Calculated properties

Q: What does BEEF-vdW give for the (010) facet of Be2ZnSe3 in No. 9 (film 11.3 angstroms in thickness)?
A: The calculated minimum direct band gap is 2.890 eV.

Q: What does vdW-DF give for the (100) facet of MgRh2Ni in No. 119 (film 5.6 angstroms in thickness)?
A: The electron work function is 4.2 eV.